| compound | case | method | remark | charge state stable throughout the band gap of amorphous InGaZnO₄ [e] |
|---|---|---|---|---|
| H interstitial near the amorphous SiO₂/amorphous InGaZnO₄ interface | 0.6 Å deep in the amorphous SiO₂ measured from interface #2, number of bonds: 1 to O for charge +1 e, 1 to In and 1 to Zn for charge -1 e | r2SCAN | one site in one model; shallow levels aren't counted | 1 |